DFT results

crystal & system & functional & remark & result \\
\hline
interstitial H in non-crystalline Ga-Zn oxide of metal ratio Ga:Zn = 5:1 & sample #1, 174 atoms & r2SCAN + transition-state theory & a learned potential made the glass; the activation energy is too high, to judge by measurements & log10 D$_{eff}$ [cm²/s] (T = 100 °C, E$_F$ = CBM, trapping at q = -1) -19.4; log10 D$_{eff}$ [cm²/s] (T = 200 °C, E$_F$ = CBM, trapping at q = -1) -15.7; log10 D$_{eff}$ [cm²/s] (T = 300 °C, E$_F$ = CBM, trapping at q = -1) -13.2; log10 D$_{eff}$ [cm²/s] (T = 400 °C, E$_F$ = CBM, trapping at q = -1) -11.5 \\
low-density amorphous InGaZnO$_4$ (mass density 4.75 g/cm³) containing an H_i defect & sample #8, 168 atoms & HISS + transition-state theory with r2SCAN prefactors & a learned potential made the glass; the activation energy is too high, to judge by measurements & log10 D (cm²/s) at 100 °C, q = +1 -27.3; log10 D (cm²/s) at 200 °C, q = +1 -21.9; log10 D (cm²/s) at 300 °C, q = +1 -18.5; log10 D (cm²/s) at 400 °C, q = +1 -16.0 \\
O-vacancy defect in amorphous Ga$_2$O$_3$ & sample #8, 180 atoms & HSE06 + transition-state theory with r2SCAN prefactors & a learned potential made the glass; not checked against measurements & log10 D$_{eff}$ [cm²/s] (T = 100 °C, E$_F$ = CBM, trapping at q = 0) -38.0; log10 D$_{eff}$ [cm²/s] (T = 200 °C, E$_F$ = CBM, trapping at q = 0) -30.1; log10 D$_{eff}$ [cm²/s] (T = 300 °C, E$_F$ = CBM, trapping at q = 0) -24.9; log10 D$_{eff}$ [cm²/s] (T = 400 °C, E$_F$ = CBM, trapping at q = 0) -21.4 \\
interstitial H in a non-crystalline In-Ga-Zn mixed oxide (In:Ga:Zn = 5:1:6 by moles of metal) & sample #5, 162 atoms & DD-PBE0 + transition-state theory with r2SCAN prefactors & a learned potential made the glass; the activation energy is too high, to judge by measurements & log10 D (cm²/s) at 100 °C, q = +1 -15.7; log10 D (cm²/s) at 200 °C, q = +1 -12.7; log10 D (cm²/s) at 300 °C, q = +1 -10.7; log10 D (cm²/s) at 400 °C, q = +1 -9.4 \\
O-site vacancy in 1:5 Ga:Zn amorphous oxide (cation atomic ratio) & sample #1, 150 atoms & DD-PBE0 + transition-state theory with r2SCAN prefactors & a learned potential made the glass; not checked against measurements & log10 D (cm²/s) at 100 °C, q = +2 -21.0; log10 D (cm²/s) at 200 °C, q = +2 -16.9; log10 D (cm²/s) at 300 °C, q = +2 -14.3; log10 D (cm²/s) at 400 °C, q = +2 -12.4 \\
interstitial H in amorphous In-Ga-Zn oxide (In:Ga:Zn = 1:1:4) & 156-atom sample no. 2 & DD-PBE0 + transition-state theory with r2SCAN prefactors & a learned potential made the glass; the activation energy is too high, to judge by measurements & log10 D (cm²/s) at 100 °C, q = +1 -18.3; log10 D (cm²/s) at 200 °C, q = +1 -14.5; log10 D (cm²/s) at 300 °C, q = +1 -12.2; log10 D (cm²/s) at 400 °C, q = +1 -10.6 \\
interstitial H in a non-crystalline In-Ga-Zn mixed oxide (In:Ga:Zn = 1:1:2 by moles of metal) & sample #4, 162 atoms & HSE06 + transition-state theory with r2SCAN prefactors & a learned potential made the glass; the activation energy is too high, to judge by measurements & log10 D$_{eff}$ [cm²/s] (T = 400 °C, E$_F$ = CBM, trapping at q = -1) -12.6 \\
interstitial H in non-crystalline Ga-Zn oxide of metal ratio Ga:Zn = 2:1 & sample #1, 168 atoms & r2SCAN + transition-state theory & a learned potential made the glass; the activation energy is too high, to judge by measurements & log10 D (cm²/s) at 100 °C, q = +1 -16.4; log10 D (cm²/s) at 200 °C, q = +1 -13.2; log10 D (cm²/s) at 300 °C, q = +1 -11.1; log10 D (cm²/s) at 400 °C, q = +1 -9.6 \\
an O vacancy in amorphous In-Ga-Zn oxide (In:Ga:Zn = 3:1:2) & 168-atom sample no. 2 & HSE06 + transition-state theory with r2SCAN prefactors & a learned potential made the glass; not checked against measurements & log10 D (cm²/s) at 100 °C, q = +2 -21.5; log10 D (cm²/s) at 200 °C, q = +2 -17.3; log10 D (cm²/s) at 300 °C, q = +2 -14.7; log10 D (cm²/s) at 400 °C, q = +2 -12.8 \\
interstitial H in non-crystalline In-Zn oxide of metal ratio In:Zn = 1:1 & average of all samples & HISS + transition-state theory with r2SCAN prefactors & a learned potential made the glass; the activation energy is too high, to judge by measurements & log10 D (cm²/s) at 100 °C, q = +1 -18.1; log10 D (cm²/s) at 200 °C, q = +1 -14.5; log10 D (cm²/s) at 300 °C, q = +1 -12.2; log10 D (cm²/s) at 400 °C, q = +1 -10.6 \\
interstitial H in a non-crystalline In-Ga-Zn mixed oxide (In:Ga:Zn = 1:4:1 by moles of metal) & sample #6, 174 atoms & HSE06 + transition-state theory with r2SCAN prefactors & a learned potential made the glass; the activation energy is too high, to judge by measurements & log10 D (cm²/s) at 100 °C, q = +1 -21.0; log10 D (cm²/s) at 200 °C, q = +1 -16.7; log10 D (cm²/s) at 300 °C, q = +1 -14.0; log10 D (cm²/s) at 400 °C, q = +1 -12.0 \\